DFT results

r2SCAN run on Fe9NbTa2 (R-3m) finished: Ta 5d PDOS at EF (states/eV/Ta atom) = 0.65, Nb 4d PDOS at EF (states/eV/Nb atom) = 0.88, Fe 3d PDOS at EF (states/eV/Fe atom) = 0.60
r2SCAN run on Lu3Tl5 (Cmcm) finished: Lu 5d PDOS at EF (states/eV/Lu atom) = 0.66, Lu 4f PDOS at EF (states/eV/Lu atom) = 0.001, Tl 6s PDOS at EF (states/eV/Tl atom) = 0.045, Tl 6p PDOS at EF (states/eV/Tl atom) = 0.27
r2SCAN run on AuPt4Ca2Si3 (P-4m2) finished: Ca 3d PDOS at EF (states/eV/Ca atom) = 0.33, Pt 5d PDOS at EF (states/eV/Pt atom) = 0.38, Au 5d PDOS at EF (states/eV/Au atom) = 0.14, Si 3p PDOS at EF (states/eV/Si atom) = 0.56
r2SCAN run on Ba3Au (P4/mmm) finished: Ba 5d PDOS at EF (states/eV/Ba atom) = 0.78, Au 5d PDOS at EF (states/eV/Au atom) = 0.042
r2SCAN run on Mg3Ga4Al7 (C2/m) finished: Ga 4s PDOS at EF (states/eV/Ga atom) = 0.068, Ga 4p PDOS at EF (states/eV/Ga atom) = 0.27, Al 3p PDOS at EF (states/eV/Al atom) = 0.21
r2SCAN run on AlIn2Ag6 (C2/c) finished: Ag 4d PDOS at EF (states/eV/Ag atom) = 0.051, In 5s PDOS at EF (states/eV/In atom) = 0.16, In 5p PDOS at EF (states/eV/In atom) = 0.40, Al 3p PDOS at EF (states/eV/Al atom) = 0.39
r2SCAN run on SnAlBa (P63/mmc) finished: Ba 5d PDOS at EF (states/eV/Ba atom) = 0.87, Al 3p PDOS at EF (states/eV/Al atom) = 0.40, Sn 5s PDOS at EF (states/eV/Sn atom) = 0.018, Sn 5p PDOS at EF (states/eV/Sn atom) = 0.24
r2SCAN run on CuAu5 (Amm2) finished: Cu 3d PDOS at EF (states/eV/Cu atom) = 0.099, Au 5d PDOS at EF (states/eV/Au atom) = 0.083
r2SCAN run on Al12Zn3Mg (P4/mmm) finished: Zn 3d PDOS at EF (states/eV/Zn atom) = 0.020, Al 3p PDOS at EF (states/eV/Al atom) = 0.29
r2SCAN run on TiFeRuGa (I-4m2) finished: Ti 3d PDOS at EF (states/eV/Ti atom) = 0.16, Fe 3d PDOS at EF (states/eV/Fe atom) = 0.59, Ru 4d PDOS at EF (states/eV/Ru atom) = 0.18, Ga 4s PDOS at EF (states/eV/Ga atom) = 0.004, Ga 4p PDOS at EF (states/eV/Ga atom) = 0.049
r2SCAN run on Th3Ni2B2C3 (I4/mmm) finished: Th 6d PDOS at EF (states/eV/Th atom) = 0.34, Th 5f PDOS at EF (states/eV/Th atom) = 0.22, Ni 3d PDOS at EF (states/eV/Ni atom) = 0.60, B 2p PDOS at EF (states/eV/B atom) = 0.23, C 2p PDOS at EF (states/eV/C atom) = 0.26
r2SCAN run on GaZn2Fe (I4/mmm) finished: Fe 3d PDOS at EF (states/eV/Fe atom) = 0.80, Zn 3d PDOS at EF (states/eV/Zn atom) = 0.009, Ga 4s PDOS at EF (states/eV/Ga atom) = 0.063, Ga 4p PDOS at EF (states/eV/Ga atom) = 0.15
r2SCAN run on Sm3Ru (Pnma) finished: Sm 5d PDOS at EF (states/eV/Sm atom) = 0.79, Ru 4d PDOS at EF (states/eV/Ru atom) = 0.38
r2SCAN run on GaAg4 (I4/m) finished: Ag 4d PDOS at EF (states/eV/Ag atom) = 0.046, Ga 4s PDOS at EF (states/eV/Ga atom) = 0.12, Ga 4p PDOS at EF (states/eV/Ga atom) = 0.51
r2SCAN run on Au3Pt2La (P6/mmm) finished: La 5d PDOS at EF (states/eV/La atom) = 0.31, La 4f PDOS at EF (states/eV/La atom) = 0.040, Pt 5d PDOS at EF (states/eV/Pt atom) = 0.12, Au 5d PDOS at EF (states/eV/Au atom) = 0.061
r2SCAN run on Ga6Zn5Mg3 (Pmmn) finished: Zn 3d PDOS at EF (states/eV/Zn atom) = 0.012, Ga 4s PDOS at EF (states/eV/Ga atom) = 0.089, Ga 4p PDOS at EF (states/eV/Ga atom) = 0.36
r2SCAN run on Rh2PrSi2 (I4/mmm) finished: Pr 5d PDOS at EF (states/eV/Pr atom) = 0.83, Rh 4d PDOS at EF (states/eV/Rh atom) = 0.47, Si 3p PDOS at EF (states/eV/Si atom) = 0.29
r2SCAN run on PrCo2Ga (P2/m) finished: Pr 5d PDOS at EF (states/eV/Pr atom) = 0.43, Co 3d PDOS at EF (states/eV/Co atom) = 0.39, Ga 4s PDOS at EF (states/eV/Ga atom) = 0.038, Ga 4p PDOS at EF (states/eV/Ga atom) = 0.24
r2SCAN run on Nd3Tl (Pm-3m) finished: Nd 5d PDOS at EF (states/eV/Nd atom) = 1.04, Tl 6s PDOS at EF (states/eV/Tl atom) = 0.005, Tl 6p PDOS at EF (states/eV/Tl atom) = 0.31
r2SCAN+rVV10 run on AgPdLa2Sb4 (P-4m2) finished: La 5d PDOS at EF (states/eV/La atom) = 0.44, La 4f PDOS at EF (states/eV/La atom) = 0.12, Pd 4d PDOS at EF (states/eV/Pd atom) = 0.48, Ag 4d PDOS at EF (states/eV/Ag atom) = 0.088, Sb 5s PDOS at EF (states/eV/Sb atom) = 0.025, Sb 5p PDOS at EF (states/eV/Sb atom) = 0.50
r2SCAN run on InPd5Si (P4/mmm) finished: Pd 4d PDOS at EF (states/eV/Pd atom) = 0.16, In 5s PDOS at EF (states/eV/In atom) = 0.14, In 5p PDOS at EF (states/eV/In atom) = 0.21, Si 3p PDOS at EF (states/eV/Si atom) = 0.38
r2SCAN run on Al12Mg16Y (R3m) finished: Y 4d PDOS at EF (states/eV/Y atom) = 0.68, Al 3p PDOS at EF (states/eV/Al atom) = 0.25
r2SCAN run on MoV12Ge3 (Pmmm) finished: V 3d PDOS at EF (states/eV/V atom) = 1.11, Mo 4d PDOS at EF (states/eV/Mo atom) = 0.25, Ge 4s PDOS at EF (states/eV/Ge atom) = 0.016, Ge 4p PDOS at EF (states/eV/Ge atom) = 0.11
r2SCAN run on gamma1-Al8Cr5 finished: Cr 3d PDOS at EF (states/eV/Cr atom) = 0.56, Al 3p PDOS at EF (states/eV/Al atom) = 0.13